Calculated properties

formula, symmetry, method, phonon frequency ω of the strongest Raman-active mode with ω > 50 cm⁻¹ [cm⁻¹], absolute Raman efficiency of the dominant line at wavenumbers greater than 50 cm⁻¹ [10⁻⁹ per cm and steradian], Raman efficiency summed over all non-longitudinal modes above 50 cm⁻¹ [10⁻⁹ per cm and steradian], area of the most intense Raman band as a percentage of the total spectral area [%], maximum phonon frequency ω_max at the Gamma point (no NAC) [cm⁻¹]
Na1 Nb1 O2, P6_3/mmc, r2SCAN+rVV10, 454, 2350.1, 2553.7, 92, 702